amorphous InGaZnO4 generated with a cooling rate of 270 K/ps, O atom (bonded to 1 In, 1 Ga and 2 Zn; 2.98 Å from the defect) at an O vacancy holding two H (charge +2; as one H on metal and a hydroxyl; the missing O was bonded to 2 Ga and 1 Zn; nearest metals Ga at 1.8 Å, Zn at 1.9 Å, Ga at 2.4 Å, In at 2.8 Å and Zn at 3.6 Å) by r²SCAN (remark: such values missed their lab check; a learned potential made the glass; includes a lasting rearrangement of the glass) → quadrupole coupling C_Q of ¹⁷O -3.45 MHz, field-gradient asymmetry η 0.34
amorphous In-Ga oxide (In:Ga = 1:2), O atom (bonded to 1 In and 2 Ga; 3.67 Å from the defect) at interstitial H (charge -1; as a hydroxyl; nearest metals Ga at 2.5 Å, In at 2.6 Å, Ga at 2.7 Å, In at 2.7 Å and In at 3.5 Å) by HSE06 on r2SCAN geometries (remark: such values missed their lab check; a learned potential made the glass; metals trap two of the electrons, and in HSE06 such forms are almost never as stable as charge +1; includes a lasting rearrangement of the glass) → quadrupole coupling C_Q of ¹⁷O 4.71 MHz
amorphous indium-gallium oxide (2:1 In:Ga), O atom (bonded to 1 In and 2 Ga; 2.82 Å from the defect) at interstitial H (charge +1; as a hydroxyl; nearest metals Ga at 2.5 Å, Ga at 2.6 Å, Ga at 2.6 Å, In at 2.8 Å and In at 2.9 Å) by HSE06 on r2SCAN geometries (remark: such values missed their lab check; a learned potential made the glass) → quadrupole coupling C_Q of ¹⁷O 4.80 MHz
amorphous In-Ga-Zn oxide (In:Ga:Zn = 5:1:6), O atom (bonded to 1 In, 1 Ga and 2 Zn; 3.45 Å from the defect) at interstitial H (charge -1; as a hydroxyl; nearest metals Zn at 2.4 Å, Zn at 2.5 Å, In at 2.7 Å, Zn at 2.9 Å and Zn at 3.3 Å) by LAK on r2SCAN geometries (remark: such values missed their lab check; a learned potential made the glass; it may ionize in a larger cell; metals trap two of the electrons, and in HSE06 such forms are almost never as stable as charge +1; the sign means little, as η is near 1) → quadrupole coupling C_Q of ¹⁷O -1.62 MHz
amorphous InGaZnO_x (In/Ga/Zn molar ratio 4/1/1), O atom (bonded to 3 In; 2.64 Å from the defect) at an O vacancy holding one H (charge +1; as H on metal; the missing O was bonded to 1 In and 2 Ga; nearest metals Ga at 1.8 Å, In at 2.3 Å, Ga at 2.7 Å, In at 3.6 Å and In at 3.6 Å) by HSE06 on r2SCAN geometries (remark: such values missed their lab check; a learned potential made the glass) → quadrupole coupling C_Q of ¹⁷O 5.64 MHz
amorphous InGaZnO_x (In/Ga/Zn molar ratio 10/1/1), O atom (bonded to 2 In and 1 Ga; 3.25 Å from the defect) at interstitial H (charge +1; as a hydroxyl; nearest metals In at 2.5 Å, In at 2.7 Å, Zn at 2.7 Å, In at 2.9 Å and In at 3.1 Å) by HSE06 on r2SCAN geometries (remark: such values missed their lab check; a learned potential made the glass) → quadrupole coupling C_Q of ¹⁷O 5.08 MHz
amorphous In-Ga oxide (In:Ga = 1:5), O atom (bonded to 3 Ga; 3.96 Å from the defect) at interstitial H (charge -1; as a hydroxyl; nearest metals Ga at 2.5 Å, Ga at 2.5 Å, Ga at 2.7 Å, Ga at 3.0 Å and Ga at 3.1 Å) by r²SCAN (remark: such values missed their lab check; a learned potential made the glass; metals trap two of the electrons, and in HSE06 such forms are almost never as stable as charge +1; includes a lasting rearrangement of the glass) → quadrupole coupling C_Q of ¹⁷O 6.56 MHz, field-gradient asymmetry η 0.18
amorphous InGaZnO_x (In/Ga/Zn molar ratio 3/1/2), O atom (bonded to 1 In, 1 Ga and 1 Zn at 1.87 to 2.13 Å), defect-free, quenched sample 5 by HSE06 on r2SCAN geometries (remark: such values missed their lab check; a learned potential made the glass) → quadrupole coupling C_Q of ¹⁷O 3.67 MHz
amorphous gallium-zinc oxide (5:1 Ga:Zn), O atom (bonded to 3 Ga; 3.71 Å from the defect) at interstitial H (charge -1; as a hydroxyl; nearest metals Ga at 2.3 Å, Zn at 2.4 Å, Ga at 2.5 Å, Ga at 2.6 Å and Ga at 2.7 Å) by LAK on r2SCAN geometries (remark: such values missed their lab check; a learned potential made the glass; metals trap two of the electrons, and in HSE06 such forms are almost never as stable as charge +1; includes a lasting rearrangement of the glass) → quadrupole coupling C_Q of ¹⁷O 5.24 MHz
amorphous In2O3, O atom (bonded to 5 In; to 4 In without the defect; 2.76 Å from the defect) at an O vacancy holding one H (charge +1; as H on metal; the missing O was bonded to 3 In; nearest metals In at 1.9 Å, In at 2.3 Å, In at 2.4 Å, In at 3.4 Å and In at 4.0 Å) by HSE06 on r2SCAN geometries (remark: such values missed their lab check; a learned potential made the glass) → quadrupole coupling C_Q of ¹⁷O -1.08 MHz
amorphous In-Ga-Zn oxide (In:Ga:Zn = 2:2:1), O atom (bonded to 3 In and 1 Zn; 3.46 Å from the defect) at interstitial H (charge -1; as a hydroxyl; nearest metals Zn at 2.3 Å, Zn at 2.4 Å, Ga at 2.7 Å, Zn at 2.7 Å and Ga at 2.7 Å) by LAK on r2SCAN geometries (remark: such values missed their lab check; a learned potential made the glass; the structure isn't a minimum in HSE06; metals trap two of the electrons, and in HSE06 such forms are almost never as stable as charge +1) → quadrupole coupling C_Q of ¹⁷O -3.13 MHz
amorphous indium-gallium oxide (3:1 In:Ga), O atom (bonded to 3 In; 3.61 Å from the defect) at interstitial H (charge -1; as H on metal; nearest metals In at 1.8 Å, In at 2.0 Å, Ga at 2.8 Å, In at 3.0 Å and Ga at 3.1 Å) by r²SCAN (remark: such values missed their lab check; a learned potential made the glass; usually not the lowest form at this charge) → quadrupole coupling C_Q of ¹⁷O 5.33 MHz, field-gradient asymmetry η 0.56
amorphous InGaZnO_x (In/Ga/Zn molar ratio 4/2/3), O atom (bonded to 1 In and 2 Zn; 3.69 Å from the defect) at interstitial H (charge -1; as a hydroxyl; nearest metals Zn at 2.6 Å, In at 2.6 Å, In at 2.7 Å, Ga at 2.8 Å and Ga at 3.1 Å) by LAK on r2SCAN geometries (remark: such values missed their lab check; a learned potential made the glass; it may ionize in a larger cell; metals trap two of the electrons, and in HSE06 such forms are almost never as stable as charge +1) → quadrupole coupling C_Q of ¹⁷O 5.35 MHz
amorphous InGaZnO_x (In/Ga/Zn molar ratio 1/4/1), O atom (bonded to 1 In and 2 Ga; 2.34 Å from the defect) at interstitial H (charge -1; as a hydroxyl; nearest metals Ga at 2.4 Å, Ga at 2.5 Å, Ga at 2.9 Å, In at 3.1 Å and Ga at 3.3 Å) by r²SCAN (remark: such values missed their lab check; a learned potential made the glass; metals trap two of the electrons, and in HSE06 such forms are almost never as stable as charge +1; the sign means little, as η is near 1) → quadrupole coupling C_Q of ¹⁷O 4.92 MHz, field-gradient asymmetry η 0.90
amorphous InGaZnO_x (In/Ga/Zn molar ratio 3/1/1), O atom (bonded to 2 Ga and 1 Zn; 2.60 Å from the defect) at an O vacancy (charge +2; the missing O was bonded to 2 In and 2 Zn; nearest metals Zn at 2.2 Å, In at 2.4 Å, In at 2.5 Å, Zn at 2.7 Å and Ga at 3.4 Å) by HSE06 on r2SCAN geometries (remark: such values missed their lab check; a learned potential made the glass) → quadrupole coupling C_Q of ¹⁷O 5.95 MHz
amorphous InGaZnO_x (In/Ga/Zn molar ratio 1/3/6), O atom (bonded to 1 Ga and 3 Zn at 1.90 to 2.10 Å), defect-free, quenched sample 4 by r²SCAN (remark: such values missed their lab check; a learned potential made the glass) → quadrupole coupling C_Q of ¹⁷O 3.01 MHz, field-gradient asymmetry η 0.70
amorphous indium-zinc oxide (1:3 In:Zn), O atom (bonded to 2 In and 2 Zn; 3.56 Å from the defect) at interstitial H (charge -1; as a hydroxyl; nearest metals Zn at 2.2 Å, Zn at 2.3 Å, Zn at 2.4 Å, Zn at 2.6 Å and In at 2.8 Å) by r²SCAN (remark: such values missed their lab check; a learned potential made the glass; it may ionize in a larger cell; metals trap two of the electrons, and in HSE06 such forms are almost never as stable as charge +1) → quadrupole coupling C_Q of ¹⁷O 2.39 MHz, field-gradient asymmetry η 0.34
amorphous InGaZnO_x (In/Ga/Zn molar ratio 1/3/2), O atom (bonded to 3 Ga and 1 Zn; 3.11 Å from the defect) at an O vacancy holding one H (charge -1; as H on metal; the missing O was bonded to 2 Ga and 1 Zn; nearest metals Zn at 1.9 Å, Ga at 2.0 Å, Ga at 2.7 Å, Ga at 3.2 Å and In at 3.4 Å) by HSE06 on r2SCAN geometries (remark: such values missed their lab check; a learned potential made the glass; metals trap two of the electrons, and in HSE06 such forms are almost never as stable as charge +1) → quadrupole coupling C_Q of ¹⁷O -0.67 MHz
amorphous In-Ga-Zn oxide (In:Ga:Zn = 2:1:1), O atom (bonded to 3 In and 1 Zn; to 2 In and 1 Zn without the defect; 3.70 Å from the defect) at an O vacancy (charge +2; the missing O was bonded to 1 In, 1 Ga and 1 Zn; nearest metals Ga at 2.1 Å, Zn at 2.1 Å, In at 2.3 Å, In at 3.7 Å and In at 3.8 Å) by LAK on r2SCAN geometries (remark: such values missed their lab check; a learned potential made the glass) → quadrupole coupling C_Q of ¹⁷O 4.65 MHz
amorphous InGaZnO_x (In/Ga/Zn molar ratio 1/1/2), O atom (bonded to 2 In and 2 Zn; 3.12 Å from the defect) at an O vacancy (charge +2; the missing O was bonded to 2 In and 2 Zn; nearest metals Zn at 2.0 Å, In at 2.4 Å, In at 2.4 Å, Zn at 3.0 Å and Ga at 3.4 Å) by LAK on r2SCAN geometries (remark: such values missed their lab check; a learned potential made the glass; includes a lasting rearrangement of the glass) → quadrupole coupling C_Q of ¹⁷O -2.90 MHz
amorphous InGaZnO_x (In/Ga/Zn molar ratio 5/1/3), O atom (bonded to 4 In at 2.15 to 2.35 Å), defect-free, quenched sample 1 by r²SCAN (remark: such values missed their lab check; a learned potential made the glass) → quadrupole coupling C_Q of ¹⁷O 2.39 MHz, field-gradient asymmetry η 0.61
amorphous InGaZnO_x (In/Ga/Zn molar ratio 1/2/1), O atom (bonded to 3 Ga; 3.39 Å from the defect) at interstitial H (charge -1; as H on metal; nearest metals In at 1.8 Å, In at 2.6 Å, In at 3.2 Å, In at 3.4 Å and Ga at 3.4 Å) by HSE06 on r2SCAN geometries (remark: such values missed their lab check; a learned potential made the glass; usually not the lowest form at this charge) → quadrupole coupling C_Q of ¹⁷O 6.09 MHz
amorphous indium-zinc oxide (5:1 In:Zn), O atom (bonded to 4 In; to 5 In without the defect; 3.53 Å from the defect) at an O vacancy holding one H (charge +1; as H on metal; the missing O was bonded to 3 In and 1 Zn; nearest metals In at 2.0 Å, Zn at 2.5 Å, In at 2.6 Å, In at 2.8 Å and In at 3.0 Å) by r²SCAN (remark: such values missed their lab check; a learned potential made the glass) → quadrupole coupling C_Q of ¹⁷O -1.85 MHz, field-gradient asymmetry η 0.46